Compound & Space group & Theory & Permittivity at 633 nm (ε1) & Permittivity at 633 nm (ε2) \\
\hline
ErPtZn & Pnma & r²SCAN & -5.2 & 13 \\
NiCu3 & No. 166 & r²SCAN & -13 & 17 \\
Mn2Pt6B & No. 225 & r²SCAN & -3.6 & 33 \\
TbNiSi2 & Cmcm & r²SCAN & 4.2 & 18 \\
Pd3GaAs & No. 26 & r²SCAN & -3.9 & 19 \\
Sc5TeSe5 & No. 12 & r²SCAN & 2.9 & 1.8 \\
Zr5NbRu4 & No. 123 & r²SCAN & 1.5 & 25 \\
Mg2PdPt5 & No. 55 & r²SCAN & -8.2 & 22 \\
Ag3TiS4 & No. 215 & r2SCAN+rVV10 & 4.4 & 0.95 \\
Sr2Ga3Sn & Fmmm & r²SCAN & 12 & 24 \\
MnNi2Rh & No. 119 & r²SCAN & -8.1 & 34 \\
YRuAl & No. 62 & r²SCAN & -8.4 & 31 \\
Y6MgZn & I4/mmm & r²SCAN & -2.2 & 14 \\
Y2RuF2 & No. 139 & r²SCAN & 4.6 & 11 \\
cubic Laves phase PrMg2 & - & r²SCAN & -5.3 & 12 \\
SrFeOsO6 & No. 149 & r2SCAN+U & 6.2 & 1.8 \\
MgIr2Si2 & No. 129 & r²SCAN & -3.6 & 26 \\
LaMgIr4 & No. 216 & r²SCAN & -11 & 32 \\
MgMoSn4 & No. 140 & r²SCAN & 18 & 19 \\
Rh4Zn3Ga & No. 123 & r²SCAN & 0.54 & 14 \\
PdRhIrS4 & Imma & r²SCAN & 10 & 13 \\
Zr2TeSe & P4mm & r²SCAN & 4.7 & 17 \\
Pd2HfIn & No. 123 & r²SCAN & -4.3 & 18 \\
TbCuSb2 & No. 129 & r²SCAN & 5.0 & 17 \\
La3IrGa3Ge2 & P-62m & r²SCAN & 11 & 23 \\
antiperovskite Pr3AlC & - & r²SCAN & 8.9 & 21 \\
RhPdCuGa & No. 216 & r²SCAN & -0.20 & 19 \\
D023 Pd3Tl & - & r²SCAN & -12 & 21 \\
CaAgAu & No. 62 & r²SCAN & -7.3 & 18 \\
Zr4AuInC2 & P-6m2 & r²SCAN & 2.9 & 16 \\
SrCa2ScSe4 & No. 10 & r2SCAN+rVV10 & 3.2 & 1.1 \\
MgAu5Sb & No. 123 & r²SCAN & -19 & 11 \\